Th5As4Se [Immm] by Eliashberg theory (on r2SCAN's linear response, with PBEsol's spin-orbit correction) -> Sommerfeld coefficient γ (r2SCAN, SOC-corrected where applicable) 18.52 mJ/(mol K²), superconducting transition temperature from anisotropic Eliashberg theory in r2SCAN, including any correction for spin-orbit coupling 0.0 K, electron-phonon coupling constant λ 0.37, isotropic Eliashberg T$_c$ 0.0 K, r2SCAN λ⟨ω²⟩ with spin-orbit correction where applied 63 meV², Allen-Dynes logarithmic average frequency ω$_{ln}$ (r2SCAN, any SOC correction included) 11.0 meV
HfIn [P4/mmm] by Eliashberg theory (on r2SCAN's linear response, with PBEsol's spin-orbit correction) -> Sommerfeld coefficient γ (r2SCAN, SOC-corrected where applicable) 3.34 mJ/(mol K²), superconducting transition temperature from anisotropic Eliashberg theory in r2SCAN, including any correction for spin-orbit coupling 0.0 K, electron-phonon coupling constant λ 0.31, isotropic Eliashberg T$_c$ 0.0 K, r2SCAN λ⟨ω²⟩ with spin-orbit correction where applied 55 meV², Allen-Dynes logarithmic average frequency ω$_{ln}$ (r2SCAN, any SOC correction included) 11.6 meV
MgPd$_2$In$_3$ [P-4m2], spin-orbit: if heavy by r2SCAN with the coupling to phonons -> Sommerfeld coefficient γ (r2SCAN, SOC-corrected where applicable) 7.66 mJ/(mol K²)
aluminum diboride [P6/mmm] by r2SCAN with the coupling to phonons -> Sommerfeld coefficient γ (r2SCAN, SOC-corrected where applicable) 1.22 mJ/(mol K²)